Computed values

PbHg3Te4 (#121)
functional: PBEsol
remark: doubtful: the gap is so narrow that the bands may be inverted
hole mass (harmonic mean over directions): 0.680 m_e

zinc-blende aluminum nitride, [110], [001] shear strain component = +1.5%
functional: LDA
hole mass (harmonic mean over directions): 0.666 m_e
energy relative to the unstrained cell: 1.356 meV/atom
shear stress: 2.824 GPa

Mg3WN4 (#12)
functional: HLE16
hole mass (harmonic mean over directions): 0.964 m_e

PSnF7 (#2)
functional: r²SCAN+rVV10
remark: doubtful
hole mass (harmonic mean over directions): 3.774 m_e

CaPb2Br6 (#166)
functional: r²SCAN+rVV10
remark: doubtful
hole mass (harmonic mean over directions): 1.205 m_e

Sc4SSeTe4 (#8)
functional: rVV10
hole mass (harmonic mean over directions): 0.280 m_e

nitrogen (N) (#2), at 3 gigapascals
functional: HSE06+D3(BJ)
remark: doubtful
hole mass (harmonic mean over directions): 4.259 m_e

C2N2S (#64), cell parameters taken from C2N2Se
functional: PBEsol
hole mass (harmonic mean over directions): 2.367 m_e

C3H2F6O4S2 (#4), at 4 gigapascals
functional: EV93
remark: doubtful
hole mass (harmonic mean over directions): 6.776 m_e

carbon tetrabromide phase II, at 2 gigapascals
functional: vdW-DF2
hole mass (harmonic mean over directions): 4.581 m_e

In2Al5Sb6As (#160)
functional: r2SCAN
remark: doubtful: the gap is so narrow that the bands may be inverted
hole mass (harmonic mean over directions): 0.168 m_e

cubic KCdF3 (Pm-3m)
functional: PBEsol+D3(BJ)
remark: doubtful
hole mass (harmonic mean over directions): 0.948 m_e